Computed values

Formula & System & Method & Remark & Quadrupole coupling C_Q of ¹⁷O [MHz] \\
\hline
low-density amorphous InGaZnO$_4$ (5.24 g/cm³) & O atom (bonded to 1 In and 2 Zn; to 1 In and 3 Zn without the defect; 3.81 Å from the defect) at interstitial H (charge -1; as H on metal; nearest metals In at 1.9 Å, In at 2.1 Å, Ga at 3.1 Å, Zn at 3.3 Å and Zn at 3.5 Å) & LAK on r2SCAN geometries & such values missed their lab check; a learned potential made the glass; usually not the lowest form at this charge & 2.37 \\